According to transition-state theory on optB88-vdW//r2SCAN+rVV10 (no better than guessing on published processes), the initial uptake of RuO4 after the inhibitor 1,2,4-triazole (100 Pa; a layer with a one-molecule gap in each cell wherever it stays) on bare TiN(100) vs. amorphous SiO2 (4.1 OH nm⁻²) (precursor at 10 Pa) (remark: r2SCAN+rVV10 missed its lab check on sticking probabilities; first steps on ideal surfaces, not a film's selectivity; one patch of a glass that a learned potential made; the limits are for a further step that takes 1 s or no time; the slab has a lower form; this approach missed its lab check on selectivity; uptake on TiN(100) may be too high) has a lower limit of log10 of the uptake rate on TiN(100) over that on SiO2 (150 °C) of 10.1, a lower limit of log10 of the uptake rate on TiN(100) over that on SiO2 (250 °C) of 9.0, a upper limit of log10 of the uptake rate on TiN(100) over that on SiO2 (150 °C) of 22.2 and a upper limit of log10 of the uptake rate on TiN(100) over that on SiO2 (250 °C) of 21.1.